First-principles data

Within r²SCAN, CaLaC in C2/m is found to have a net magnetic moment of 0.00 μB/atom.

Sr2VO4 in C2/m was studied in r²SCAN+U, where its net magnetic moment equals 0.00 μB/atom.

Ba4CaMg3 in Pmmm was studied in r²SCAN, where its net magnetic moment equals 0.00 μB/atom.

FeO3 in C2/m was studied in r²SCAN+U+rVV10, where its net magnetic moment equals 0.00 μB/atom.

ordered K0.5Na0.5O2 in P2/c was studied in r²SCAN, where its net magnetic moment equals 0.00 μB/atom.

half-Heusler TiNiSb was studied in PBE+U, where its net magnetic moment equals 0.00 μB/atom.

Mo2SbO8 in C2/m was studied in r²SCAN+U+rVV10, where its net magnetic moment equals 0.00 μB/atom.

BaLa2Rh in R3m was studied in r²SCAN, where its net magnetic moment equals 0.00 μB/atom.